Calculated properties

When an ordered monolayer of the phosphonic acid C12H11O3P (R-PO(OH)2 → RPO3H* + ½ H2, R = biphenyl-4-yl) on unfunctionalized RuAl(110) is calculated with rev-vdW-DF2 (remark: this kind of calculation missed its lab check; r2SCAN+rVV10's magnetism here may be an artefact), the surface coverage giving the lowest energy per molecule, out of 3.19 and 3.99 is 3.19 molecules/nm².
When an ordered monolayer of the thiol C11H25NS (R-SH → RS* + H*, R = 11-aminoundecyl, H* on a surface anion) on bare monoclinic WO3(001) is calculated with BEEF-vdW on rev-vdW-DF2 geometries (remark: this kind of calculation missed its lab check; at one density or more, protons moved, so the layer isn't quite the equation's product), the surface coverage giving the lowest energy per molecule, out of 1.84 and 3.69 is 3.69 molecules/nm².
We ran optB88-vdW on rev-vdW-DF2 geometries on an ordered monolayer of the carboxylic acid C11H5F17O2 (R-COOH → RCOO* + ½ H2, R = 1H,1H,2H,2H-perfluorodecyl) on bare CoSi2(111), ending in a Si-Co-Si trilayer (remark: this kind of calculation missed its lab check) and found that its molecular areal density of lowest energy per molecule (candidates 2.34, 2.73 and 3.28) is 3.28 molecules/nm².
We ran r²SCAN+rVV10 on rev-vdW-DF2 geometries on an ordered monolayer of the alkene C6H12 (Ge-H* + R-CH=CH2 → Ge-CH2CH2R*, R = butyl) on Ge(111) surface whose outermost atoms are each bonded to one terminal H (remark: this kind of calculation missed its lab check) and found that its surface coverage giving the lowest energy per molecule, out of 3.61 and 4.81 is 4.81 molecules/nm².
When an ordered monolayer of the thiol C11H22S (R-SH → RS* + ½ H2, R = undec-10-enyl) on clean nickel (111) surface is calculated with optB88-vdW on rev-vdW-DF2 geometries (remark: this kind of calculation missed its lab check), the molecular areal density of lowest energy per molecule (candidates 3.85, 4.81 and 5.5) is 5.50 molecules/nm².
We ran r²SCAN+rVV10 on rev-vdW-DF2 geometries on an ordered monolayer of the amine C4H11N (R-NH2 → RNH2*, R = butyl) on unfunctionalized MgO(100) (remark: this kind of calculation missed its lab check) and found that its molecular areal density of lowest energy per molecule (candidates 3.25, 3.79 and 4.55) is 3.25 molecules/nm².
When an ordered monolayer of the phosphonic acid C12H27O3P (R-PO(OH)2 → RPO3H* + ½ H2, R = dodecyl) on clean ruthenium (0001) surface is calculated with BEEF-vdW on rev-vdW-DF2 geometries (remark: this kind of calculation missed its lab check), the molecular areal density of lowest energy per molecule (candidates 3.17, 3.97 and 4.54) is 3.17 molecules/nm².
When an ordered monolayer of the phosphonic acid C12H11O3P (R-PO(OH)2 → RPO3H* + ½ H2, R = biphenyl-4-yl) on clean platinum (111) surface is calculated with BEEF-vdW on rev-vdW-DF2 geometries (remark: this kind of calculation missed its lab check; at one density or more, includes a rearrangement of the surface), the molecular areal density of lowest energy per molecule (candidates 3.75, 4.28 and 5) is 3.75 molecules/nm².